- CsKBr2 (R-3m), neutral O interstitial, 28-atom cell: HSE06@PBE calculated largest Eg near the Fermi energy 4.575 eV, calculated occupied-unoccupied gap 4.575 eV